Computed values

When Zn₂InNO₂ (Cmc2₁) is calculated with DFT-PBEsol, the mean atomic volume is 13 Å³ per atom.
We ran Hartree-Fock on BaSr₅S₂Se₄ (Cm) (remark: doubtful: it includes the strain energy of another functional's geometry) and found that its mixing enthalpy with respect to P3̄m1 Ba₃SSe₂ and P3̄m1 Sr₃SSe₂ is 10.06 meV atom⁻¹.
In experiments on SrHfO3 (monoclinic), the formation enthalpy is -3.787 eV/atom. When tetragonal strontium hafnium oxide is calculated with DFT (LDA) (remark: doubtful: it includes the strain energy of another functional's geometry), the E_f is -3.8 eV atom⁻¹.
When CsCd₂BO₃BrCl (R3) is calculated with DFT (r2SCAN) (remark: without LO-TO splitting), the highest Γ-point phonon frequency is 1234 cm^-1.
When RbBa₂O₆At (R3̄) is calculated with PET-MAD-S 1.6 (machine-learned potential), the mean atomic volume is 18 Å³ per atom.
We ran DFT-PBEsol on La₃As₂Bi (P3̄m1) and found that its mean density of states in a window of roughly ±0.2 eV centred on EF is 0.219 states/eV per atom, its polycrystalline shear modulus in the Voigt-Reuss-Hill approximation is 35.06 GPa, its VRH Young's modulus is 89.02 GPa, its single-crystal elastic constant C11 is 106.7 GPa, its single-crystal elastic constant C12 is 35.07 GPa and its single-crystal elastic constant C13 is 50.06 GPa.
When ordered InP₀.₂₅As₀.₇₅ (Amm2) is calculated with PET-OMat-S (machine-learned potential), the mean atomic volume is 29 Å³ per atom.
We ran DFT (r2SCAN) on Hf₂NbC₃ (P3̄m1) (+1.6% uniaxial strain along [0001]) and found that its mean transverse strain ε_trans is -0.317 %.